Relaxed structures from a DFT study of interstitial K at the perfect screw dislocation in Si (Fd-3m)

They can include metastable forms and reference structures, such as a clean host or a free molecule. Learned potentials proposed many of the starting structures, and made any amorphous part.

The defect in the dipole's cell (KSi576), relaxed in r2SCAN:
577
Lattice="20.3435 -18.8596 1.9249 19.8426 18.8596 -1.9245 0 0 15.3992" pbc="T T T"
Si 28.859 9.863 -0.782
Si 13.278 8.957 -0.707
Si 13.275 6.603 -0.631
Si 26.618 6.754 -0.592
Si 26.628 9.104 -0.628
Si 15.503 9.742 -0.571
Si 15.514 12.091 -0.573
Si 19.959 9.036 -0.477
Si 22.175 9.852 -0.49
Si 22.18 12.209 -0.472
Si 17.723 12.919 -0.476
Si 24.399 13.024 -0.535
Si 17.751 5.865 -0.449
Si 24.409 5.937 -0.43
Si 19.963 6.68 -0.412
Si 17.719 15.275 -0.387
Si 17.773 3.512 -0.298
Si 19.928 16.093 -0.336
Si 22.201 2.761 -0.211
Si 24.399 3.583 -0.243
Si 19.882 18.444 -0.126
Si 15.735 0.353 -0.017
Si 22.282 0.406 -0.023
Si 34.594 3.47 -0.026
Si 13.572 -0.464 0.056
Si 26.666 -0.362 0.055
Si 5.612 0.449 0.06
Si 28.79 0.56 0.302
Si 5.509 2.791 0.319
Si 24.644 -3.507 0.405
Si 13.508 -2.822 0.371
Si 26.868 -2.696 0.541
Si 7.735 3.51 0.586
Si 11.32 -3.699 0.665
Si 7.715 5.883 0.688
Si 29.137 -6.673 0.824
Si 11.298 -6.018 0.755
Si 9.927 6.649 1.039
Si 9.921 9.012 0.956
Si 9.04 -6.644 1.143
Si 31.354 -5.906 1.143
Si 30.006 9.054 1.101
Si 31.345 -3.529 1.208
Si 29.987 6.683 1.183
Si 12.155 9.756 1.17
Si 12.207 2.671 1.344
Si 14.403 5.836 1.343
Si 27.718 6.045 1.343
Si 25.516 9.876 1.327
Si 25.53 12.239 1.349
Si 14.385 12.881 1.314
Si 33.584 -2.815 1.383
Si 6.763 -2.648 1.395
Si 16.625 6.631 1.448
Si 16.622 8.983 1.378
Si 23.294 9.077 1.428
Si 18.837 9.799 1.44
Si 4.546 -3.475 1.503
Si 14.422 3.479 1.497
Si 27.73 3.733 1.515
Si 21.082 5.901 1.527
Si 23.295 6.721 1.49
Si 18.837 12.153 1.452
Si 21.052 12.965 1.469
Si 10.293 -0.55 1.606
Si 33.525 -0.458 1.565
K 31.393 2.487 1.569
Si 21.038 15.318 1.572
Si 18.884 2.721 1.666
Si 25.547 2.799 1.683
Si 21.081 3.544 1.678
Si 35.747 0.34 1.751
Si 12.411 0.35 1.888
Si 2.224 0.415 1.859
Si 18.982 0.372 1.926
Si 25.501 0.434 1.902
Si 35.675 2.692 1.93
Si 16.778 -0.446 1.966
Si 23.334 -0.389 1.955
Si 6.689 -0.325 2.012
Si 19.238 -16.132 2.059
Si 21.429 -15.305 2.134
Si 21.277 -3.551 2.219
Si 16.831 -2.798 2.196
Si 4.4 3.578 2.246
Si 21.361 -12.953 2.3
Si 16.869 -12.243 2.344
Si 19.084 -6.714 2.339
Si 14.62 -3.603 2.302
Si 23.488 -2.732 2.27
Si 14.633 -13.058 2.431
Si 23.576 -12.147 2.386
Si 16.863 -9.881 2.418
Si 23.568 -9.791 2.429
Si 19.089 -9.072 2.372
Si 14.629 -5.958 2.432
Si 21.303 -5.905 2.351
Si 25.788 -6.631 2.51
Si 10.156 -2.765 2.53
Si 25.787 -8.986 2.569
Si 28.033 -3.494 2.578
Si 8.829 2.869 2.636
Si 12.396 -9.094 2.665
Si 12.41 -6.743 2.663
Si 28.024 -5.865 2.692
Si 8.722 0.567 2.924
Si 28.777 0.59 2.881
Si 11.059 5.845 3.033
Si 28.852 9.897 3.028
Si 32.501 -6.752 3.068
Si 7.913 -5.819 3.106
Si 31.103 5.915 3.126
Si 13.271 8.992 3.146
Si 7.94 -3.461 3.185
Si 30.253 -2.776 3.165
Si 11.07 3.481 3.176
Si 13.28 6.63 3.223
Si 26.63 9.113 3.243
Si 34.734 -3.63 3.298
Si 26.619 6.759 3.307
Si 15.499 9.768 3.275
Si 15.498 12.122 3.27
Si 24.398 13.011 3.303
Si 17.747 5.853 3.399
Si 24.405 5.945 3.422
Si 19.96 6.673 3.435
Si 19.959 9.029 3.371
Si 22.175 9.843 3.359
Si 22.18 12.198 3.376
Si 17.715 12.93 3.373
Si 36.938 -2.801 3.46
Si 3.402 -2.716 3.475
Si 15.555 2.687 3.483
Si 28.739 2.87 3.466
Si 17.706 15.286 3.461
Si 19.916 16.101 3.516
Si 36.915 -0.445 3.645
Si 22.2 2.761 3.619
Si 17.765 3.5 3.552
Si 24.394 3.589 3.567
Si 32.588 0.216 3.657
Si 39.119 0.373 3.738
Si 19.862 18.452 3.747
Si 3.261 -0.376 3.781
Si 26.753 -0.342 3.776
Si 15.607 0.346 3.841
Si 13.383 -0.469 3.936
Si 20.095 -0.416 3.879
Si 5.424 0.441 3.879
Si 22.283 0.409 3.868
Si 22.548 -16.095 4.031
Si 18.057 -15.347 3.963
Si 34.717 3.504 3.965
Si 17.948 -3.586 4.134
Si 20.159 -2.768 4.116
Si 30.416 -0.554 4.074
Si 18.01 -13 4.235
Si 20.232 -12.186 4.235
Si 13.494 -2.811 4.219
Si 5.502 2.798 4.175
Si 30.789 3.794 4.218
Si 24.697 -12.931 4.313
Si 20.219 -9.83 4.295
Si 22.442 -9.024 4.34
Si 15.748 -6.748 4.342
Si 22.436 -6.665 4.298
Si 17.967 -5.942 4.26
Si 24.632 -3.494 4.253
Si 15.743 -9.11 4.369
Si 24.658 -5.856 4.393
Si 26.854 -2.675 4.372
Si 13.498 -12.284 4.476
Si 26.916 -12.152 4.491
Si 13.514 -9.914 4.531
Si 26.909 -9.799 4.509
Si 11.26 -3.522 4.476
Si 32.714 2.443 4.459
Si 7.68 3.686 4.476
Si 11.258 -5.894 4.586
Si 7.675 6.003 4.554
Si 29.139 -6.693 4.678
Si 29.137 -9.05 4.753
Si 9.926 9.02 4.808
Si 9.924 6.663 4.885
Si 29.963 9.163 4.928
Si 9.03 -6.612 4.973
Si 31.39 -6.031 4.982
Si 31.407 -3.712 5.034
Si 29.941 6.842 5.003
Si 12.154 9.768 5.048
Si 33.643 -2.942 5.241
Si 6.774 -2.685 5.22
Si 12.214 2.64 5.221
Si 14.401 5.824 5.189
Si 27.748 5.937 5.204
Si 16.621 8.983 5.218
Si 25.505 9.898 5.178
Si 25.516 12.249 5.204
Si 14.392 12.865 5.2
Si 4.554 -3.494 5.34
Si 14.426 3.462 5.349
Si 16.623 6.627 5.292
Si 23.288 6.719 5.343
Si 23.293 9.076 5.28
Si 18.838 9.799 5.286
Si 18.841 12.156 5.295
Si 21.058 12.971 5.312
Si 8.706 0.533 5.441
Si 27.598 3.556 5.4
Si 21.077 5.903 5.377
Si 21.048 15.326 5.413
Si 33.763 -0.627 5.475
Si 18.892 2.724 5.513
Si 25.425 2.788 5.535
Si 21.096 3.548 5.524
Si 35.879 0.338 5.617
Si 6.584 -0.362 5.72
Si 25.667 0.444 5.728
Si 16.777 -0.446 5.769
Si 23.448 -0.385 5.799
Si 2.221 0.415 5.756
Si 18.966 0.373 5.752
Si 35.867 2.707 5.832
Si 19.215 -16.133 5.857
Si 12.307 0.317 5.882
Si 21.417 -15.314 5.951
Si 16.827 -2.796 6.036
Si 21.362 -12.962 6.144
Si 14.618 -3.602 6.144
Si 21.285 -3.542 6.073
Si 23.499 -2.727 6.129
Si 4.383 3.577 6.093
Si 16.893 -12.221 6.205
Si 23.579 -12.156 6.234
Si 19.099 -9.059 6.225
Si 19.091 -6.704 6.193
Si 21.31 -5.897 6.202
Si 14.674 -13.027 6.32
Si 16.878 -9.864 6.274
Si 23.564 -9.801 6.277
Si 14.631 -5.955 6.271
Si 8.839 2.754 6.345
Si 25.791 -9.021 6.412
Si 25.781 -6.659 6.354
Si 28 -3.51 6.402
Si 12.383 -9.076 6.484
Si 12.405 -6.721 6.461
Si 28.005 -5.876 6.535
Si 10.164 -2.882 6.522
Si 30.343 -0.568 6.592
Si 30.748 3.801 6.612
Si 10.273 -0.576 6.785
Si 32.653 2.471 6.848
Si 30.249 -2.879 6.874
Si 11.042 5.84 6.875
Si 31.083 6.079 6.885
Si 28.853 9.876 6.916
Si 32.499 -6.739 6.967
Si 7.904 -5.838 6.968
Si 11.039 3.474 6.999
Si 13.279 8.956 6.992
Si 7.913 -3.477 7.066
Si 13.276 6.602 7.068
Si 26.609 6.762 7.114
Si 26.623 9.111 7.073
Si 15.505 9.738 7.127
Si 15.518 12.084 7.125
Si 34.743 -3.654 7.196
Si 17.75 5.866 7.25
Si 19.959 9.037 7.221
Si 22.175 9.852 7.209
Si 22.179 12.209 7.227
Si 17.725 12.916 7.223
Si 24.399 13.025 7.162
Si 36.941 -2.808 7.328
Si 3.421 -2.716 7.314
Si 32.479 0.181 7.256
Si 15.57 2.695 7.338
Si 28.737 2.84 7.344
Si 24.401 5.939 7.271
Si 19.963 6.681 7.287
Si 17.723 15.271 7.311
Si 17.774 3.513 7.4
Si 19.931 16.091 7.363
Si 36.92 -0.456 7.541
Si 22.186 2.761 7.487
Si 24.377 3.585 7.457
Si 3.393 -0.373 7.638
Si 39.106 0.372 7.618
Si 19.889 18.442 7.572
Si 20.075 -0.416 7.708
Si 15.735 0.354 7.682
Si 22.278 0.406 7.678
Si 34.615 3.479 7.715
Si 18.191 -15.34 7.837
Si 13.572 -0.463 7.755
Si 26.674 -0.357 7.76
Si 5.613 0.449 7.758
Si 22.521 -16.091 7.88
Si 17.942 -3.576 7.982
Si 20.153 -2.765 7.963
Si 28.799 0.562 8.029
Si 5.509 2.791 8.016
Si 18.035 -12.996 8.088
Si 20.246 -12.178 8.084
Si 20.227 -9.826 8.145
Si 22.437 -6.667 8.148
Si 17.965 -5.931 8.109
Si 24.643 -3.507 8.105
Si 13.508 -2.821 8.07
Si 24.697 -12.93 8.17
Si 15.747 -9.085 8.217
Si 22.447 -9.022 8.189
Si 15.745 -6.73 8.192
Si 24.66 -5.866 8.241
Si 26.865 -2.692 8.242
Si 13.504 -12.209 8.313
Si 7.735 3.509 8.285
Si 26.91 -12.131 8.389
Si 13.513 -9.85 8.375
Si 26.907 -9.782 8.385
Si 11.32 -3.697 8.364
Si 7.715 5.882 8.388
Si 29.138 -6.676 8.524
Si 11.297 -6.016 8.454
Si 29.142 -9.04 8.604
Si 9.927 6.648 8.739
Si 9.921 9.01 8.656
Si 9.037 -6.634 8.84
Si 31.355 -5.91 8.842
Si 29.994 9.09 8.806
Si 31.352 -3.534 8.908
Si 29.972 6.734 8.888
Si 12.155 9.754 8.87
Si 12.207 2.672 9.044
Si 14.403 5.836 9.043
Si 27.713 6.054 9.044
Si 25.512 9.881 9.028
Si 25.528 12.243 9.049
Si 14.39 12.866 9.016
Si 33.601 -2.844 9.082
Si 6.763 -2.648 9.092
Si 16.625 6.631 9.148
Si 16.622 8.983 9.079
Si 23.292 9.079 9.128
Si 18.838 9.798 9.141
Si 4.546 -3.474 9.201
Si 14.423 3.48 9.197
Si 27.679 3.741 9.218
Si 21.078 5.902 9.228
Si 23.29 6.723 9.191
Si 18.838 12.152 9.153
Si 21.053 12.965 9.169
Si 10.293 -0.549 9.304
Si 33.539 -0.5 9.259
Si 21.039 15.317 9.273
Si 35.752 0.335 9.448
Si 18.88 2.722 9.367
Si 25.514 2.802 9.383
Si 21.075 3.546 9.38
Si 2.228 0.414 9.558
Si 12.411 0.35 9.588
Si 18.981 0.373 9.626
Si 25.498 0.435 9.602
Si 35.732 2.693 9.625
Si 16.778 -0.445 9.666
Si 23.333 -0.388 9.655
Si 6.688 -0.325 9.711
Si 19.257 -16.133 9.751
Si 21.442 -15.304 9.828
Si 21.276 -3.551 9.919
Si 16.831 -2.797 9.895
Si 4.404 3.577 9.945
Si 21.365 -12.953 9.998
Si 16.876 -12.238 10.045
Si 19.085 -6.712 10.039
Si 14.62 -3.599 10.001
Si 23.486 -2.732 9.97
Si 14.643 -13.05 10.14
Si 23.578 -12.147 10.085
Si 16.867 -9.877 10.118
Si 23.569 -9.791 10.129
Si 19.091 -9.069 10.072
Si 14.63 -5.953 10.132
Si 21.304 -5.904 10.05
Si 25.788 -6.632 10.209
Si 10.155 -2.764 10.229
Si 25.787 -8.986 10.268
Si 28.033 -3.496 10.275
Si 8.827 2.869 10.336
Si 12.394 -9.084 10.367
Si 12.411 -6.735 10.363
Si 28.024 -5.866 10.39
Si 8.721 0.566 10.623
Si 28.789 0.582 10.556
Si 11.058 5.845 10.733
Si 28.845 9.914 10.735
Si 32.502 -6.756 10.768
Si 7.912 -5.815 10.806
Si 31.106 5.941 10.789
Si 13.271 8.991 10.847
Si 7.939 -3.458 10.885
Si 30.254 -2.78 10.861
Si 11.069 3.48 10.876
Si 13.28 6.63 10.924
Si 26.626 9.121 10.944
Si 34.744 -3.651 10.997
Si 26.613 6.767 11.005
Si 15.499 9.766 10.978
Si 15.499 12.121 10.977
Si 24.398 13.011 11.005
Si 28.745 2.855 11.098
Si 17.747 5.854 11.101
Si 24.401 5.948 11.123
Si 19.96 6.673 11.137
Si 19.958 9.029 11.073
Si 22.174 9.843 11.061
Si 22.18 12.199 11.077
Si 17.715 12.929 11.074
Si 36.943 -2.807 11.159
Si 3.402 -2.716 11.176
Si 15.555 2.688 11.184
Si 17.706 15.284 11.163
Si 19.916 16.101 11.218
Si 36.925 -0.451 11.337
Si 32.585 0.194 11.291
Si 22.191 2.761 11.323
Si 17.765 3.5 11.255
Si 24.379 3.592 11.271
Si 39.126 0.371 11.436
Si 19.861 18.451 11.449
Si 3.261 -0.376 11.483
Si 26.765 -0.34 11.469
Si 15.607 0.347 11.541
Si 13.383 -0.467 11.636
Si 20.095 -0.416 11.579
Si 5.424 0.44 11.58
Si 22.282 0.409 11.568
Si 34.763 3.517 11.624
Si 22.553 -16.096 11.73
Si 18.096 -15.347 11.658
Si 30.824 3.754 11.667
Si 17.949 -3.584 11.834
Si 20.159 -2.767 11.816
Si 30.419 -0.554 11.754
Si 18.021 -12.999 11.932
Si 20.239 -12.184 11.934
Si 13.494 -2.809 11.919
Si 32.74 2.44 11.903
Si 5.501 2.797 11.877
Si 24.698 -12.931 12.012
Si 20.222 -9.828 11.994
Si 22.444 -9.022 12.039
Si 15.75 -6.744 12.041
Si 22.437 -6.665 11.997
Si 17.969 -5.939 11.96
Si 24.633 -3.494 11.951
Si 15.745 -9.104 12.067
Si 24.659 -5.856 12.093
Si 26.853 -2.672 12.067
Si 13.503 -12.27 12.166
Si 26.917 -12.152 12.191
Si 13.518 -9.905 12.23
Si 26.91 -9.799 12.208
Si 11.26 -3.518 12.176
Si 7.679 3.685 12.177
Si 11.257 -5.889 12.288
Si 7.674 6.003 12.255
Si 29.139 -6.694 12.376
Si 29.137 -9.05 12.452
Si 9.925 9.021 12.508
Si 9.924 6.664 12.585
Si 29.965 9.161 12.624
Si 9.027 -6.6 12.678
Si 31.39 -6.034 12.681
Si 31.407 -3.715 12.73
Si 29.948 6.84 12.681
Si 12.154 9.769 12.748
Si 33.646 -2.954 12.93
Si 6.774 -2.686 12.922
Si 12.213 2.64 12.922
Si 14.401 5.824 12.889
Si 27.755 5.937 12.889
Si 16.621 8.983 12.921
Si 25.505 9.899 12.881
Si 25.516 12.249 12.906
Si 14.388 12.874 12.903
Si 4.553 -3.493 13.042
Si 27.612 3.553 13.042
Si 16.623 6.627 12.994
Si 23.289 6.719 13.045
Si 23.293 9.076 12.982
Si 18.837 9.799 12.987
Si 18.84 12.156 12.997
Si 21.058 12.971 13.014
Si 33.773 -0.638 13.112
Si 8.706 0.532 13.142
Si 14.426 3.462 13.05
Si 21.078 5.903 13.079
Si 21.048 15.326 13.114
Si 18.893 2.724 13.217
Si 25.437 2.789 13.226
Si 21.098 3.548 13.231
Si 35.882 0.332 13.302
Si 6.583 -0.362 13.421
Si 25.671 0.444 13.416
Si 16.778 -0.446 13.469
Si 23.451 -0.384 13.497
Si 2.22 0.414 13.458
Si 18.966 0.373 13.453
Si 35.873 2.702 13.507
Si 19.231 -16.135 13.558
Si 12.307 0.317 13.583
Si 21.427 -15.314 13.654
Si 16.827 -2.795 13.736
Si 21.364 -12.962 13.845
Si 14.618 -3.601 13.844
Si 21.286 -3.541 13.773
Si 23.501 -2.726 13.827
Si 4.381 3.576 13.797
Si 16.899 -12.219 13.899
Si 23.581 -12.155 13.934
Si 19.101 -9.057 13.923
Si 19.092 -6.703 13.892
Si 21.312 -5.896 13.902
Si 14.681 -13.024 14.005
Si 16.88 -9.862 13.972
Si 23.566 -9.801 13.978
Si 14.631 -5.954 13.97
Si 8.838 2.754 14.045
Si 25.792 -9.019 14.112
Si 25.783 -6.658 14.053
Si 28.001 -3.508 14.097
Si 30.76 3.772 14.079
Si 12.384 -9.073 14.182
Si 12.405 -6.719 14.16
Si 28.006 -5.874 14.234
Si 10.164 -2.881 14.223
Si 30.35 -0.569 14.269
Si 32.709 2.455 14.277
Si 10.273 -0.575 14.486
Si 31.086 6.032 14.548
Si 30.251 -2.877 14.57
Si 11.042 5.84 14.575
Si 32.498 -6.737 14.667
Si 7.904 -5.837 14.674
Si 11.038 3.474 14.699
Si 7.913 -3.475 14.769
Si 34.735 -3.64 14.899
Si 32.506 0.184 14.884
Si 36.937 -2.806 15.028
Si 3.42 -2.716 15.016
Si 15.569 2.694 15.038
Si 28.754 2.844 14.983
Si 36.911 -0.452 15.238
Si 3.391 -0.373 15.34
Si 39.098 0.374 15.319
Si 20.077 -0.416 15.408
Si 18.195 -15.34 15.533
Si 22.519 -16.092 15.587
Si 17.942 -3.576 15.681
Si 20.153 -2.765 15.662
Si 18.034 -12.997 15.786
Si 20.245 -12.179 15.784
Si 20.227 -9.826 15.844
Si 22.438 -6.666 15.848
Si 17.965 -5.932 15.809
Si 24.697 -12.93 15.871
Si 15.746 -9.089 15.914
Si 22.447 -9.022 15.889
Si 15.745 -6.732 15.891
Si 24.661 -5.866 15.94
Si 13.502 -12.217 15.998
Si 26.91 -12.131 16.09
Si 13.512 -9.856 16.069
Si 26.908 -9.781 16.085
Si 29.142 -9.038 16.304
